Calculated properties

rock-salt AgCl (space group Fm-3m), Ni substituting for Ag, 1 in 16 / GGA-PBEsol (remark: doubtful) / ΔE_sub 1.15 eV
rock-salt lithium fluoride, Se-on-F substitution, 1 in every 16 substituted / GGA-PBE (remark: doubtful: it includes the strain energy of another functional's geometry) / ΔE_sub 7.83 eV